Formula & System & Functional & Remark & Result \\
\hline
reactant complex of the gas-phase abstraction Si(CH3)3(N(CH3)2) + OH → Si(CH3)3(N(CH2)(CH3)) + H2O & S = 1/2 & PBE0-D3(BJ)//ωB97X-D3(BJ) & not checked against measurements & ΔH(298 K) relative to separated reactants -40.3 kJ/mol \\
otherwise Cl-covered Si(001)-2×1 & reaction CH3* + H* → CH4(g) (recombinative desorption) at the two atoms of one dimer (Si-CH3 and Ge-H), 2.36 nm² cell & r²SCAN+rVV10 & other bonds change too; the surface rearranged as it relaxed & TS bond length of the new C-H bond 1.43 Å; TS bond length of the scissile Si-C bond 2.08 Å; TS bond length of the scissile Ge-H bond 2.00 Å; transition-state ν_imag (lower bound) 1197 cm-1 \\
amorphous Al2O3 on amorphous SiO2 & O atom (bonded to 3 Al at 1.75 to 2.14 Å; 3.6 Å from the defect's centre; 1.2 Å into the amorphous Al2O3 from the interface) at interstitial H (charge -1; 0.5 Å into the amorphous Al2O3 from the interface) in a stack & r²SCAN ΔSCF on HSE06 geometries & atoms' shifts narrowly missed their lab check; one small model of the interface; includes a wider rearrangement of the stack & EB − ⟨EB⟩ for O 1s (average taken inside the amorphous Al₂O₃ without the defect) -0.69 eV \\
gaseous iPrNH2 & name: isopropylamine & ωB97X-D3(BJ) & - & shortest C–H bond distance 1.102 Å; longest C-H bond 1.111 Å; bond length d_C–C 1.526 Å; R_C–N 1.469 Å; R_N–H 1.014 Å \\
threefold-coordinated Si atom (O_3≡Si•) near the interface of SiO₂ on polar 4H-SiC faces & 4.6 Å into the amorphous SiO2 from interface 1, the Si face, (0001), of 4H-SiC against SiO2, total charge 0, reaction: Si• + H2 → Si-H + H & RPBE + transition-state theory with a kT/h prefactor & one path at one site in one model; the same calculation in HSE06 missed its lab check & log10 of the ZPE-corrected forward rate constant in s⁻¹ at 125 °C 7.1; log10 of the ZPE-corrected forward rate constant in s⁻¹ at 400 °C 9.7 \\
one added water molecule (whole or as two hydroxyls) in amorphous In-Zn oxide (In:Zn = 1:3) & Fermi level at the conduction band minimum, against water vapour & DD-PBE0 & a learned potential made the glass; not checked against measurements, and a related check on crystals missed; without dispersion & standard deviation over sites beside voids of the formation energy (charge 0, as two hydroxyls) 0.27 eV \\
CuI(110) slab & reaction Cu(py)* + I* → Cu vacancy + CuI(py)(g) (py = pyridine) at a top Cu atom (originally bonded to 3 I), 1.52 nm² supercell & r²SCAN+rVV10 & not checked against measurements; includes a rearrangement of the surface; the vacancy's form may be peculiar to r2SCAN+rVV10 & energy cost of releasing the etch product from the surface into the gas phase 2.67 eV \\
reaction of adsorbed Ti(CH₃)Br₃ with adsorbed H to form adsorbed TiBr₃ and adsorbed CH₄ on the Al-terminated (110) facet of Al₃Ti & - & RPBE//rev-vdW-DF2 & - & E_act vs. separately adsorbed reactants 0.73 eV \\